DFT results

DFT-r2SCAN gives an O atom (bonded to 1 Ga and 3 Zn; 2.39 Å from the defect) at interstitial H (charge +1; as a hydroxyl; nearest metals Zn at 2.3 Å, Zn at 2.3 Å, Zn at 2.5 Å, In at 2.6 Å and Ga at 2.9 Å) in amorphous InGaZnO$_4$ (a-InGaZnO$_4$) (remark: not checked against measurements; a learned potential made the glass; without the cell's charged background, about 0.2 eV higher per unit of positive charge; with the core hole its sign may differ) an initial-state O 1s core-level shift (CLS) from the mean O binding energy in the defect-free film of -0.14 eV and an initial-state O 1s core-level binding energy shift relative to the same atom in the defect-free structure of 0.12 eV.